Computed values

| formula | case | method | remark | result |
|---|---|---|---|---|
| solid Os(C17H29)(CO)2H (C17H29 has SMILES CC(C)c1c[c-](C(C)C)c(C(C)C)c1C(C)C) | molecular crystal, space group C2/c, 4 formula units per primitive cell, hypothetical packing copied from the Ru analogue, an ordered model of a disordered crystal | r2SCAN-D4//rev-vdW-DF2 | the same calculation in rev-vdW-DF2 missed its lab check on differences between like compounds | static sublimation energy (no vibrations) 108.4 kJ/mol; sublimation enthalpy at 298 K 103.7 kJ/mol; D4 dispersion part of the static sublimation energy 72.5 kJ/mol |
| solid PbZn(hfac)4 | type: molecular crystal, space group: P21/c, Z (primitive): 8, model: ordered (actual crystal disordered) | r2SCAN+rVV10//rev-vdW-DF2 | the same calculation in rev-vdW-DF2 missed its lab check on differences between like compounds; the crystal wasn't fully relaxed | static sublimation energy (no vibrations) 217.6 kJ/mol; sublimation enthalpy at 298 K (estimated as the static energy minus 2RT) 212.7 kJ/mol |
| phase change BiBr3 (solid) → BiBr3 (gas) | layer structure, SG C2/m, 2 f.u./primitive cell | rev-vdW-DF2 | this method missed its lab check on differences between like compounds; this functional's sublimation energies depend on the pseudopotentials | static sublimation energy (no vibrations) 137.3 kJ/mol; sublimation enthalpy at 298 K 132.5 kJ/mol |
| solid Yb(C11H24N3)(C5H5)2 (C11H24N3 has SMILES CC(C)[N-]C(=NC(C)(C)C)NC(C)C) | molecular crystal, space group Pbca, 8 formula units per primitive cell | r2SCAN+rVV10//rev-vdW-DF2 | the same calculation in rev-vdW-DF2 missed its lab check on differences between like compounds | static sublimation energy (no vibrations) 143.4 kJ/mol; sublimation enthalpy at 298 K (estimated as the static energy minus 2RT) 138.4 kJ/mol |
| the sublimation Os2(C5Me5)2H4(s) → Os2(C5Me5)2H4(g) | molecular crystal, space group P2/c, 2 formula units per primitive cell | PBE0-D4//rev-vdW-DF2 | the same calculation in rev-vdW-DF2 missed its lab check on differences between like compounds | static sublimation energy (no vibrations) 132.3 kJ/mol; sublimation enthalpy at 298 K 132.4 kJ/mol; D4 dispersion part of the static sublimation energy 146.0 kJ/mol |
| solid Fe(C5H4Br)(C5H5) (C5H4Br has SMILES Brc1ccc[cH-]1) | P21/c molecular crystal with 8 formula units in the primitive unit cell | r2SCAN-D4//rev-vdW-DF2 | the same calculation in rev-vdW-DF2 missed its lab check on differences between like compounds | static sublimation energy (no vibrations) 78.8 kJ/mol; sublimation enthalpy at 298 K (estimated as the static energy minus 2RT) 73.8 kJ/mol; D4 dispersion part of the static sublimation energy 49.6 kJ/mol |
| Hf(C14H18)2 crystal | molecular crystal, C2221, Z = 8 (primitive cell) | r2SCAN+rVV10//rev-vdW-DF2 | the same calculation in rev-vdW-DF2 missed its lab check on differences between like compounds | static sublimation energy (no vibrations) 154.6 kJ/mol; sublimation enthalpy at 298 K (estimated as the static energy minus 2RT) 149.6 kJ/mol |
| solid Y(hmds)(C5Me5)2 | hypothetical P-3 molecular crystal with 6 formula units in the primitive cell, packing taken from the La analog | rev-vdW-DF2 | this method missed its lab check on differences between like compounds; this functional's sublimation energies depend on the pseudopotentials | static sublimation energy (no vibrations) 147.1 kJ/mol; sublimation enthalpy at 298 K (estimated as the static energy minus 2RT) 142.2 kJ/mol; energy to separate the crystal into unrelaxed molecules 156.0 kJ/mol; energy change of a free molecule on relaxing from its shape in the crystal -8.9 kJ/mol |
| solid Y(hmds)(C10H9)2 (C10H9 has SMILES Cc1cc2cccc[c-]2c1) | hypothetical P21/c molecular crystal with 4 formula units in the primitive cell, packing taken from the Gd analog | rev-vdW-DF2 | this method missed its lab check on differences between like compounds; this functional's sublimation energies depend on the pseudopotentials | static sublimation energy (no vibrations) 148.7 kJ/mol; sublimation enthalpy at 298 K (estimated as the static energy minus 2RT) 143.7 kJ/mol; energy to separate the crystal into unrelaxed molecules 153.7 kJ/mol; energy change of a free molecule on relaxing from its shape in the crystal -5.0 kJ/mol |
| sublimation Mg2(hmds)2(C4H9)2(s) → Mg2(hmds)2(C4H9)2(g) (C4H9 has SMILES [CH2-]CCC) | C2/c molecular crystal with 2 formula units in the primitive unit cell | rev-vdW-DF2 | this method missed its lab check on differences between like compounds; this functional's sublimation energies depend on the pseudopotentials | static sublimation energy (no vibrations) 154.1 kJ/mol; sublimation enthalpy at 298 K (estimated as the static energy minus 2RT) 149.1 kJ/mol; energy to separate the crystal into unrelaxed molecules 171.6 kJ/mol; energy change of a free molecule on relaxing from its shape in the crystal -17.6 kJ/mol |
| solid Al2Co(acac)4(OiPr)4 | molecular crystal, space group C2/c, 2 formula units per primitive cell | PBE0-D4//rev-vdW-DF2 | the same calculation in rev-vdW-DF2 missed its lab check on differences between like compounds | static sublimation energy (no vibrations) 161.0 kJ/mol; sublimation enthalpy at 298 K (estimated as the static energy minus 2RT) 156.0 kJ/mol; D4 dispersion part of the static sublimation energy 198.2 kJ/mol |
| solid Fe2(C3H6Se2)(CO)6 (C3H6Se2 has SMILES [Se-]CCC[Se-]) | molecular crystal, space group P21, 2 formula units per primitive cell, an ordered model of a disordered crystal | r2SCAN-D4//rev-vdW-DF2 | the same calculation in rev-vdW-DF2 missed its lab check on differences between like compounds | static sublimation energy (no vibrations) 102.5 kJ/mol; sublimation enthalpy at 298 K 97.8 kJ/mol; D4 dispersion part of the static sublimation energy 64.5 kJ/mol |
| solid Dy(C17H29)2(BH4) (C17H29 has SMILES CC(C)(C)c1cc(C(C)(C)C)[c-](C(C)(C)C)c1) | molecular crystal, space group C2/c, 2 formula units per primitive cell | rev-vdW-DF2 | this method missed its lab check on differences between like compounds; this functional's sublimation energies depend on the pseudopotentials | static sublimation energy (no vibrations) 166.9 kJ/mol; sublimation enthalpy at 298 K (estimated as the static energy minus 2RT) 161.9 kJ/mol; energy to separate the crystal into unrelaxed molecules 173.9 kJ/mol; energy change of a free molecule on relaxing from its shape in the crystal -7.0 kJ/mol |
| Fe(C7H4F6P)2 crystal | C2/c molecular crystal with 2 formula units in the primitive unit cell | PBE0-D4//rev-vdW-DF2 | the same calculation in rev-vdW-DF2 missed its lab check on differences between like compounds | static sublimation energy (no vibrations) 99.1 kJ/mol; sublimation enthalpy at 298 K 94.3 kJ/mol; D4 dispersion part of the static sublimation energy 109.7 kJ/mol |
| solid Fe(C17H29)(C13H19) (C17H29 has SMILES CC(C)(C)c1cc(C(C)(C)C)[c-](C(C)(C)C)c1, C13H19 has SMILES C=C(C)[CH-]C1=CCC2CC1C2(C)C) | molecular crystal, space group P212121, 4 formula units per primitive cell | PBE0-D4//rev-vdW-DF2 | the same calculation in rev-vdW-DF2 missed its lab check on differences between like compounds | static sublimation energy (no vibrations) 111.2 kJ/mol; sublimation enthalpy at 298 K (estimated as the static energy minus 2RT) 106.3 kJ/mol; D4 dispersion part of the static sublimation energy 138.2 kJ/mol |
| solid Fe(C15H23Si2)2 (C15H23Si2 has SMILES C[Si](C)(C)c1cc([Si](C)(C)C)[c-]2ccccc12) | molecular crystal, space group P21/c, 4 formula units per primitive cell | r2SCAN-D4//rev-vdW-DF2 | the same calculation in rev-vdW-DF2 missed its lab check on differences between like compounds | static sublimation energy (no vibrations) 133.5 kJ/mol; sublimation enthalpy at 298 K (estimated as the static energy minus 2RT) 128.6 kJ/mol; D4 dispersion part of the static sublimation energy 102.2 kJ/mol |
| solid Ti(C11H21Si2)2(NH2) (C11H21Si2 has SMILES C[Si](C)(C)c1cc[c-]([Si](C)(C)C)c1) | P21/c molecular crystal with 4 formula units in the primitive unit cell | rev-vdW-DF2 | this method missed its lab check on differences between like compounds; this functional's sublimation energies depend on the pseudopotentials | static sublimation energy (no vibrations) 152.4 kJ/mol; sublimation enthalpy at 298 K (estimated as the static energy minus 2RT) 147.5 kJ/mol; energy to separate the crystal into unrelaxed molecules 160.1 kJ/mol; energy change of a free molecule on relaxing from its shape in the crystal -7.7 kJ/mol |
| solid Mn(C11H21Si2)2 (C11H21Si2 has SMILES C[Si](C)(C)c1cc[c-]([Si](C)(C)C)c1) | P21/c molecular crystal with 4 formula units in the primitive unit cell | rev-vdW-DF2 | this method missed its lab check on differences between like compounds; this functional's sublimation energies depend on the pseudopotentials | static sublimation energy (no vibrations) 145.9 kJ/mol; sublimation enthalpy at 298 K (estimated as the static energy minus 2RT) 141.0 kJ/mol; energy to separate the crystal into unrelaxed molecules 154.8 kJ/mol; energy change of a free molecule on relaxing from its shape in the crystal -8.9 kJ/mol |
| solid Fe(C14H8F6) (C14H8F6 has SMILES FC1(F)C(F)(F)C(F)([c-]2cccc2)C1(F)[c-]1cccc1) | P21/c molecular crystal with 4 formula units in the primitive unit cell | PBE0-D4//rev-vdW-DF2 | the same calculation in rev-vdW-DF2 missed its lab check on differences between like compounds | static sublimation energy (no vibrations) 84.8 kJ/mol; sublimation enthalpy at 298 K 79.8 kJ/mol; D4 dispersion part of the static sublimation energy 93.3 kJ/mol |
| the sublimation Ga2(C6H14NO)2(Me)4(s) → Ga2(C6H14NO)2(Me)4(g) (C6H14NO has SMILES CC(C)N([O-])C(C)C) | molecular crystal, space group P-1, 1 formula unit per primitive cell, hypothetical packing copied from the Al analogue | rev-vdW-DF2 | this method missed its lab check on differences between like compounds; this functional's sublimation energies depend on the pseudopotentials | static sublimation energy (no vibrations) 129.5 kJ/mol; sublimation enthalpy at 298 K 126.5 kJ/mol; energy to separate the crystal into unrelaxed molecules 132.4 kJ/mol; energy change of a free molecule on relaxing from its shape in the crystal -2.8 kJ/mol |
| solid Cr(C12H15N)(CO)3 (C12H15N has SMILES C=CCN1CC(C)c2ccccc21) | P21/c molecular crystal with 4 formula units in the primitive unit cell | rev-vdW-DF2 | this method missed its lab check on differences between like compounds; a free molecule wasn't fully relaxed; this functional's sublimation energies depend on the pseudopotentials | static sublimation energy (no vibrations) 127.5 kJ/mol; sublimation enthalpy at 298 K (estimated as the static energy minus 2RT) 122.6 kJ/mol; energy to separate the crystal into unrelaxed molecules 135.7 kJ/mol; energy change of a free molecule on relaxing from its shape in the crystal -8.2 kJ/mol |
| phase change Ni2(C8H20O4Sb)4 (solid) → Ni2(C8H20O4Sb)4 (gas) | molecular solid crystallizing in P-1, primitive cell containing 1 formula unit | r2SCAN-D4//rev-vdW-DF2 | the same calculation in rev-vdW-DF2 missed its lab check on differences between like compounds | static sublimation energy (no vibrations) 233.6 kJ/mol; sublimation enthalpy at 298 K (estimated as the static energy minus 2RT) 228.6 kJ/mol; D4 dispersion part of the static sublimation energy 159.1 kJ/mol |
| the sublimation Ag3(C5BrF6N2)3(s) → Ag3(C5BrF6N2)3(g) (C5BrF6N2 has SMILES FC(F)(F)c1n[n-]c(C(F)(F)F)c1Br) | molecular crystal, space group Pbca, 8 formula units per primitive cell | rev-vdW-DF2 | this method missed its lab check on differences between like compounds; this functional's sublimation energies depend on the pseudopotentials | static sublimation energy (no vibrations) 200.2 kJ/mol; sublimation enthalpy at 298 K (estimated as the static energy minus 2RT) 195.3 kJ/mol; energy to separate the crystal into unrelaxed molecules 211.5 kJ/mol; energy change of a free molecule on relaxing from its shape in the crystal -11.2 kJ/mol |
| the sublimation 1/2 Ga2(C9H14N2)2(Me)2(s) → GaC10H17N2(g) (C9H14N2 has SMILES CC(C)(C)[N-]Cc1ccc[n-]1) | molecular crystal, space group C2/c, 4 formula units per primitive cell, hypothetical packing copied from the Al analogue | r2SCAN-D4//rev-vdW-DF2 | the same calculation in rev-vdW-DF2 missed its lab check on differences between like compounds | static sublimation energy (no vibrations) 169.9 kJ/mol; sublimation enthalpy at 298 K (estimated as the static energy minus 2RT) 164.9 kJ/mol |
| solid Nd(iPr-guan)3 | C2/c molecular crystal with 4 formula units in the primitive unit cell | r2SCAN+rVV10//rev-vdW-DF2 | the same calculation in rev-vdW-DF2 missed its lab check on differences between like compounds | static sublimation energy (no vibrations) 160.8 kJ/mol; sublimation enthalpy at 298 K (estimated as the static energy minus 2RT) 155.8 kJ/mol |
| solid Fe(C10H16NO)(C5H5) (C10H16NO has SMILES CC([c-]1ccc(CO)c1)N(C)C) | molecular crystal, space group P212121, 4 formula units per primitive cell | r2SCAN-D4//rev-vdW-DF2 | the same calculation in rev-vdW-DF2 missed its lab check on differences between like compounds | static sublimation energy (no vibrations) 130.3 kJ/mol; sublimation enthalpy at 298 K (estimated as the static energy minus 2RT) 125.3 kJ/mol; D4 dispersion part of the static sublimation energy 66.7 kJ/mol |
| solid La(C11H20NO2)3 (C11H20NO2 has SMILES COCCN=C(C)C=C([O-])C(C)(C)C) | hypothetical P21/c molecular crystal with 4 formula units in the primitive cell, packing taken from the Gd analog | r2SCAN+rVV10//rev-vdW-DF2 | the same calculation in rev-vdW-DF2 missed its lab check on differences between like compounds | static sublimation energy (no vibrations) 172.5 kJ/mol; sublimation enthalpy at 298 K (estimated as the static energy minus 2RT) 167.5 kJ/mol |
| solid Gd(C13H23)3 (C13H23 has SMILES C=C(C=C([CH2-])C(C)(C)C)C(C)(C)C) | molecular crystal, space group P-1, 2 formula units per primitive cell, hypothetical packing copied from the Nd analogue | r2SCAN-D4//rev-vdW-DF2 | the same calculation in rev-vdW-DF2 missed its lab check on differences between like compounds | static sublimation energy (no vibrations) 146.6 kJ/mol; sublimation enthalpy at 298 K (estimated as the static energy minus 2RT) 141.7 kJ/mol; D4 dispersion part of the static sublimation energy 111.7 kJ/mol |
| the sublimation 1/2 Al2(C11H21N3Si2)2(Me)2(s) → AlC12H24N3Si2(g) (C11H21N3Si2 has SMILES C[Si](C)(C)N=c1cccc([N-][Si](C)(C)C)[n-]1) | molecular crystal, space group P21/c, 4 formula units per primitive cell | rev-vdW-DF2 | this method missed its lab check on differences between like compounds; this functional's sublimation energies depend on the pseudopotentials | static sublimation energy (no vibrations) 328.3 kJ/mol; sublimation enthalpy at 298 K (estimated as the static energy minus 2RT) 323.4 kJ/mol |
| solid Ho(C12H19N2)3 (C12H19N2 has SMILES CC(C)N=C(C#CC1CC1)[N-]C(C)C) | molecular crystal, space group P-1, 2 formula units per primitive cell, an ordered model of a disordered crystal | PBE0-D4//rev-vdW-DF2 | the same calculation in rev-vdW-DF2 missed its lab check on differences between like compounds | static sublimation energy (no vibrations) 164.9 kJ/mol; sublimation enthalpy at 298 K (estimated as the static energy minus 2RT) 159.9 kJ/mol; D4 dispersion part of the static sublimation energy 204.9 kJ/mol |
| solid Fe(C13H15N2)2 (C13H15N2 has SMILES CC(C)(C)[N-]c1cccc2cccnc12) | C2/c molecular crystal with 4 formula units in the primitive unit cell | r2SCAN-D4//rev-vdW-DF2 | the same calculation in rev-vdW-DF2 missed its lab check on differences between like compounds | static sublimation energy (no vibrations) 156.7 kJ/mol; sublimation enthalpy at 298 K (estimated as the static energy minus 2RT) 151.8 kJ/mol; D4 dispersion part of the static sublimation energy 108.8 kJ/mol |
| the sublimation Cu3(C4H2F3N2)3(s) → Cu3(C4H2F3N2)3(g) (C4H2F3N2 has SMILES FC(F)(F)c1cc[n-]n1) | molecular crystal, space group P21/c, 8 formula units per primitive cell | rev-vdW-DF2 | this method missed its lab check on differences between like compounds; this functional's sublimation energies depend on the pseudopotentials | static sublimation energy (no vibrations) 157.8 kJ/mol; sublimation enthalpy at 298 K (estimated as the static energy minus 2RT) 152.9 kJ/mol; energy to separate the crystal into unrelaxed molecules 164.2 kJ/mol; energy change of a free molecule on relaxing from its shape in the crystal -6.4 kJ/mol |